Calculated properties

cubic K(111) on top of rhombohedral SbI3(0001)
functional: r²SCAN+rVV10 with HSE06 band edges
remark: this method failed a lab check: a barrier's change between two metals on one substrate
n-type Schottky barrier height: 0.0660 eV
p-type Schottky barrier height: 2.12 eV

S3 Sr1 [P-421m]
functional: an estimate of the branch point (r²SCAN)
charge neutrality level above the VBM: 0.67 eV

Ge1 Ra1 S3 [P21/c]
functional: r²SCAN+rVV10
formation energy per atom: -1.32 eV per atom

La2Si2O7 [P21/c]
functional: r²SCAN
density ρ: 4.64 g cm⁻³
formation energy ΔE_cp relative to the most competing phases: 57 meV/atom
atomisation energy per atom: 6.79 eV per atom
expt.: La2Si2O7 (monoclinic, P21/c): density 4.85 g/cm³

trigonal MgCl2(0001) on a trigonal CaMg2Sb2(0001) substrate
functional: r²SCAN+rVV10
work of separation W_sep: 0.178 J m-2
d_min (film–substrate): 3.16 Å
interface dipole potential step ΔV: -0.522 eV

cubic Ta(100) on a rhombohedral MgCO3(10-14) substrate
functional: r²SCAN+rVV10
remark: this method failed a lab check: work of separation
work of separation W_sep: 0.750 J m-2

film of trigonal SnS2(0001) on tetragonal Na4OI2(001)
functional: r²SCAN+rVV10 with HSE06 band edges
VBO (SnS2 − Na4OI2): -1.15 eV
CBO (SnS2 − Na4OI2): -2.60 eV

monolayer arsenene on ZrSiS
functional: r²SCAN+rVV10
unrelaxed W_sep: 0.262 J m-2
equilibrium interlayer distance d_eq: 3.34 Å
contact work function: 4.82 eV
change in vacuum level upon adsorption of the 2D material: 0.0263 eV

Cm ScAl3N4(010) [wurtzite (11-20)] on P63/mmc InGaO3(0001)
functional: r²SCAN+rVV10
work of separation W_sep: 2.63 J m-2
d_min (film–substrate): 1.72 Å
interface dipole potential step ΔV: -0.150 eV

Sb on amorphous HfSiO4
functional: r²SCAN
remark: a learned potential made the glass; this method failed a lab check: effective work function on HfO₂
EWF: 4.60 eV

trigonal Ag2F(10-10) on a cubic TmIn3(110) substrate, fit 4
functional: r²SCAN+rVV10
work of separation W_sep: 2.91 J m-2
d_min (film–substrate): 2.00 Å
contact potential difference V_CPD: 1.50 eV

R-3c Zr3O(10-11) on Fm-3m HgF2(100)
functional: r²SCAN+rVV10
remark: this method failed a lab check: work of separation
work of separation W_sep: 6.24 J m-2